Simulation summary

Crystal  Space group  Case  Method  Remark  Result
ZrPd6In intermetallic  P4/mmm  -  r²SCAN+SOC  -  mean density of states in a window of roughly ±0.4 eV centred on EF 0.360 states/eV per atom
LaY2AlC (lanthanum yttrium aluminum carbide)  P2/m  zirconium incorporated on the lanthanum sublattice, 1 in 6  HSE06  -  mean density of states in a window of roughly ±0.4 eV centred on EF 0.247 states/eV per atom
YNb2B6  -  (10-10) film, about 14 Å thick ({11-20} on the underlying hexagonal axes), with V for the outermost Nb  HSE06  -  mean density of states in a window of roughly ±0.2 eV centred on EF 0.189 states/eV per atom
Ta3W  -  (110) film, about 9 Å thick, with Re for the outermost W  r2SCAN  -  mean density of states in a window of roughly ±0.2 eV centred on EF 0.918 states/eV per atom
In6AlP6Sb  R3m  neutral P vacancy (site 3 of 6), 42-atom cell, from the pure elements  r2SCAN  doubtful  formation enthalpy 2.40 eV
SrY2Sn9  P4/mmm  neutral Sn vacancy (site 4 of 4), 24-atom cell, from the pure elements  PET-OMat-S (machine-learned potential)  -  formation enthalpy 0.37 eV
Sb4Se3Te3  Cm  isolated sheet, 2 layers  r²SCAN+D3(BJ)  -  calculated lowest direct bandgap 0.507 eV
Y2FeC2  C2/m  neutral C vacancy (next to 2 Fe), 30-atom cell  r2SCAN  -  largest host-atom relaxation distance 0.211 angstrom
Ir2Al8Ge (iridium aluminum germanide)  C2/m  (010) slab, 14.2 Å film  r²SCAN+SOC  doubtful: it includes the strain energy of another functional's geometry  surface energy σ 1.33 J/m^2
ZrGe2Si3N8  Imm2  carbon incorporated on the nitrogen sublattice (next to 1 Ge and 3 Si), 1 in 16  SCAN+rVV10  -  net spin magnetic moment per cell 1 μ_B; largest single-site spin moment (m_max) 0.288 μ_B
MgPb3S4 (magnesium lead sulfide)  C2/m  -  r2SCAN  -  calculated band gap 0.94 eV
TiV2Mo  Fm-3m  -  HSEsol  -  mean density of states in a window of roughly ±0.2 eV centred on EF 1.403 states/eV per atom; average Fermi velocity 4.405 10⁵ m/s